Calculations on an F atom (bonded to Si, and to Zr of the surface; F-Si 1.80 Å, F-surface Zr 2.22 Å) of intact adsorbed SiF4 on bare m-ZrO2(-111) surface (coverage 0.75 per nm²) with HSE06 ΔSCF on r2SCAN+rVV10 geometries (remark: its lab check passed, but had no case like this; at best metastable, as a reacted form is lower) yield a F 1s core ionization energy (relative to the vacuum level of the surface with no adsorbate, calibrated using one experimental peak) of 690.51 eV. Calculations on an F atom (in C5H2F6O2; bonded to C; F-C 1.33 Å; one of 3 alike) of reacted hexafluoroacetylacetone (enol) (inserted into a surface Si-Si bond) on (2×1)-reconstructed Si(100) surface with each dimer atom capped by one F (coverage 0.85 per nm²) with PBEsol ΔSCF on r2SCAN+rVV10 geometries (remark: its lab check passed, but had no case like this; other products may be lower) yield a F 1s core ionization energy (relative to the vacuum level of the surface with no adsorbate, calibrated using one experimental peak) of 693.64 eV. Calculations on a surface F atom (bonded to Al; 0.1 Å below the adsorbate-free surface's top heavy atom; one of 2 alike) beside intact adsorbed CO on AlN(0001) with 0.75 F per top-layer Al atom (coverage 1.00 per nm²) with r2SCAN ΔSCF on r2SCAN+rVV10 geometries (remark: its lab check passed, but had no case like this; the slab has an unscreened polarization field; the slab's own field lowers the top's lines by roughly 0.55 eV against the substrate's; a bond of the surface opens) yield a F 1s core ionization energy (relative to the vacuum level of the surface with no adsorbate, calibrated using one experimental peak) of 690.53 eV. Calculations on an F atom (in F4Mo; bonded to Mo; F-Mo 1.80 Å) of reacted MoF6 (split into F4Mo (on Hf and O) and 2 × F (on Hf)) on bare m-HfO2(001) surface (coverage 0.95 per nm²) with r2SCAN ΔSCF on r2SCAN+rVV10 geometries (remark: its lab check passed, but had no case like this; the surface is metastable, as it has a lower form; other products may be lower; less sure, as electrons probably drifted into a level that the hole pulls down) yield a F 1s core ionization energy (relative to the vacuum level of the surface with no adsorbate, calibrated using one experimental peak) of 691.77 eV. Calculations on an F atom (in F5W; bonded to W; accepting 2 H bonds from O; one of 5 alike) of reacted WF6 (split into F5OW (with O from the slab, with no bond to the surface) and F (on Mg)) on hydroxylated MgO(111), with 13.1 bridging OH per nm² (coverage 1.09 per nm²) with HSE06 ΔSCF on r2SCAN+rVV10 geometries (remark: its lab check passed, but had no case like this; other products may be lower) yield a F 1s core ionization energy (relative to the vacuum level of the surface with no adsorbate, calibrated using one experimental peak) of 687.87 eV. With r2SCAN ΔSCF on r2SCAN+rVV10 geometries, we obtain for an F atom (bonded to W, and to Ge of the surface) of intact adsorbed WF6 on clean Ge(100)-p(2×2) surface with asymmetric dimers (coverage 0.78 per nm²) (remark: its lab check passed, but had no case like this; partly dissociated, with a bond stretched by over 18%) a F 1s core ionization energy (relative to the vacuum level of the surface with no adsorbate, calibrated using one experimental peak) of 689.44 eV. With PBEsol ΔSCF on r2SCAN+rVV10 geometries, we obtain for an F atom (bonded to N; one of 3 alike) of intact adsorbed NF3 on clean β-Si3N4(0001) surface (coverage 0.67 per nm²) (remark: its lab check passed, but had no case like this; the surface is metastable, as it has a lower form; at best metastable, as a reacted form is lower; less sure, as electrons probably drifted into a level that the hole pulls down) a F 1s core ionization energy (relative to the vacuum level of the surface with no adsorbate, calibrated using one experimental peak) of 693.83 eV.